DFT results

Crystal & Symmetry & System & Method & Remark & Result \\
\hline
HfPtNiGa & F-43m & - & PET-OMat-S (machine-learned potential) & - & volume 15.5 Å³/atom \\
hexagonal HgLaMg$_2$P$_3$ & P6$_3$/mmc & - & r²SCAN+SOC & - & formation energy -0.89 eV/atom \\
cubic WCaSrBaO$_6$ & F-43m & same cell size and shape as BaSrCaSeO$_6$ & DD-r²SCANH & - & calculated band gap 5.22 eV \\
tetragonal Cu$_2$ZrHf & P4mm & same cell size and shape as HfZrAg$_2$ & DFT-PBEsol & - & density of states within about 0.2 eV of the Fermi level 0.635 states/eV per atom; mean Fermi velocity 4.143 10⁵ m/s; Drude plasma energy (mean over directions) 4.314 eV; Drude plasma energy (in the basal plane) 4.615 eV; Drude plasma energy (along c) 3.637 eV; resistivity times mean free path, ρλ (mean over directions) 12.28 10⁻¹⁶ Ω m² \\
LaRh2PtB & P4/mmm & - & PET-OMat-S (machine-learned potential) & - & formation energy -0.75 eV/atom \\
triclinic InLiK$_2$Br$_2$Cl$_4$ & P1 & - & r²SCAN0 & - & calculated band gap 5.60 eV \\
tetragonal ScFrO$_2$ & I-42d & - & DFT-PBEsol & - & density 5.971 g/cm³; mean distance to the nearest neighbour 2.268 Å; lattice constant a 6.163 Å; lattice constant c 8.785 Å; mean distance from the Sc site to its 4 nearest neighbours 1.974 Å \\
Au$_{2}$CsK$_{2}$P$_{2}$Rb & Pm & (001)-plane biaxial strain: -2% & DFT-PBEsol & - & volume 29.3 Å³/atom \\
orthorhombic PtScMg & Cmcm & -1.5% biaxial strain parallel to (001) & r²SCAN+SOC & - & volume 18.3 Å³/atom \\
hexagonal Cd$_3$AgLa$_2$ & P-6m2 & under 1.5 GPa pressure & DFT-PBEsol & - & density of states within about 0.2 eV of the Fermi level 0.693 states/eV per atom \\
W3MoSe8 & P-6m2 & +1.2% biaxial strain in the (0001) plane & rVV10 & - & energy relative to the unstrained cell 3.816 meV/atom; mean in-plane stress, positive in tension 2.340 GPa \\
monoclinic CdZnCa$_2$Si$_2$ & C2/m & - & optB88-vdW & doubtful: it includes the strain energy of another functional's geometry & formation energy -0.43 eV/atom \\